Computed values

formula; symmetry; case; method; remark; result
rhombohedral Cd7SeTe6; No. 166; -; PET-OMAD-S (machine-learned potential); without LO-TO splitting; highest zone-center phonon frequency 128 cm⁻¹
orthorhombic Fe3Co4Ni5; No. 25; +1.8% shear strain between [001] and [010]; DFT (PBE); -; "density of states within about 0.4 eV of the Fermi level 0.826 states/eV per atom; spin polarisation near the Fermi level -50.49 %; largest spin moment on one atom 2.726 μB"
TmYAg2; Fm-3m; -0.75% biaxial strain in the (111) plane; DFT (PBE); -; "lattice constant a 7.273 Å; density 8.176 g/cm³; mean distance to the nearest neighbour 3.140 Å; shortest distance from Y to its first shell of neighbours 3.140 Å; longest distance from Y to its first shell of neighbours 3.178 Å; strain normal to the (111) plane 0.633 %"
trigonal SnZnSeTe; No. 156; -; DFT (PBE); -; formation energy -0.3 eV per atom
cubic Si7C; No. 215; -; PET-OMat-S (machine-learned potential); -; bulk modulus 102 GPa
rhombohedral NaLiTa2O6; No. 146; -1.5% uniaxial strain along [11-20]; HSE06@PBE; -; calculated smallest direct gap 5.204 eV
AgAl; P-6m2; -; SCAN; -; "density of states within about 0.2 eV of the Fermi level 0.237 states/eV per atom; mean Fermi velocity 9.948 10⁵ m/s"
hexagonal Y3CF5; No. 189; -; DFT (PBE); doubtful; hole mass (harmonic mean over directions) 0.593 m_e
cubic Pb2TiSnO6; No. 225; -; DFT (PBE); -; "lattice constant a 8.095 Å; density 8.478 g/cm³; mean distance to the nearest neighbour 2.162 Å; shortest distance from Pb to its first shell of neighbours 2.862 Å; longest distance from Pb to its first shell of neighbours 2.862 Å"
rhombohedral GaScO3; No. 148; -0.75% uniaxial strain along [11-20]; PET-OMat-S (machine-learned potential); -; "energy relative to the unstrained cell 0.403 meV/atom; uniaxial stress, positive in tension -1.546 GPa"
monoclinic Li2V3GaO8; No. 13; -; PBE+U; -; calculated gap between filled and empty bands at the mesh's k-points, which can be wider than the band gap (0 if under 0.1 eV) 1.27 eV
NiAs-type MoN; P63/mmc; +0.5% biaxial strain in the (0001) plane; DFT (PBE); -; "density of states within about 0.2 eV of the Fermi level 0.487 states/eV per atom; mean Fermi velocity 6.807 10⁵ m/s; energy relative to the unstrained cell 0.895 meV/atom; mean in-plane stress, positive in tension 3.181 GPa"